DFT results

r²SCAN+rVV10 run on LuMg (110) [Pm-3m]/RuSi (110) [P2₁3] interface finished: shortest nearest-neighbour distance across the interface = 2.50 Å, interfacial dipole shift = -1.50 eV
r²SCAN+rVV10 run on WB₂ (0001) [P6₃/mmc]/Cu₂CdSnTe₄ (001) [I-42m] interface finished: shortest nearest-neighbour distance across the interface = 2.61 Å, interfacial dipole shift = 0.601 eV
r²SCAN+rVV10 run on I41/amd Mo2N(100) on F-43m AlAs(110) finished: shortest nearest-neighbour distance across the interface = 1.89 Å, interfacial dipole shift = -0.730 eV
r²SCAN+rVV10 run on NiSb₂ (110) [Pnnm]/CaZrO₃ (001) [Pnma] interface finished: shortest nearest-neighbour distance across the interface = 1.98 Å, interfacial dipole shift = 1.42 eV
r²SCAN+rVV10 run on Cu₂S (101) [P4₃2₁2]/Ge (100) [Fd-3m] interface finished: shortest nearest-neighbour distance across the interface = 2.38 Å, interfacial dipole shift = 0.0418 eV
r²SCAN+rVV10 run on Pm-3n Mo3Si(110) on Fm-3m Na2Se(110) finished: shortest nearest-neighbour distance across the interface = 2.63 Å, interfacial dipole shift = 1.49 eV
r²SCAN+rVV10 run on RhTe (10-11) [P6₃/mmc]/SrZnO₂ (001) [Pnma] interface finished: shortest nearest-neighbour distance across the interface = 2.07 Å, interfacial dipole shift = 1.40 eV
r²SCAN+rVV10 run on TiN (100) [Fm-3m]/MgSiAs₂ (101) [I-42d] interface, fit 2 finished: shortest nearest-neighbour distance across the interface = 2.20 Å, interfacial dipole shift = -1.60 eV
r²SCAN+rVV10 run on Fm-3m Cu(100) on I41/amd TiO2(112) finished: shortest nearest-neighbour distance across the interface = 1.94 Å, interfacial dipole shift = -0.839 eV
r²SCAN+rVV10 run on I4/mcm W2B(101) on R-3m BaSiF6(11-20) finished: shortest nearest-neighbour distance across the interface = 2.23 Å, interfacial dipole shift = 0.769 eV
r²SCAN+rVV10 run on ZrSe₃ (001) [P2₁/m]/C (111) [Fd-3m] interface finished: shortest nearest-neighbour distance across the interface = 2.00 Å
r²SCAN+rVV10 run on BaZnF₄ (010) [Cmc2₁]/SiO₂ (100) [I-42d] interface finished: shortest nearest-neighbour distance across the interface = 1.61 Å
r²SCAN+rVV10 run on WC (10-10) [P-6m2]/GaN (100) [F-43m] interface finished: shortest nearest-neighbour distance across the interface = 1.39 Å, interfacial dipole shift = -1.55 eV
r²SCAN+rVV10 run on DyH₂ (111) [Fm-3m]/La (0001) [P6₃/mmc] interface finished: shortest nearest-neighbour distance across the interface = 2.46 Å, contact potential = -0.514 eV
r²SCAN+rVV10 run on Al (110) [Fm-3m]/Ca₃Ti₂O₇ (100) [Cmc2₁] interface, fit 3 finished: shortest nearest-neighbour distance across the interface = 1.80 Å, interfacial dipole shift = 2.65 eV
r²SCAN+rVV10 run on FeRh (110) [Pm-3m]/HfO₂ (110) [Pca2₁] interface finished: shortest nearest-neighbour distance across the interface = 1.94 Å, interfacial dipole shift = 1.48 eV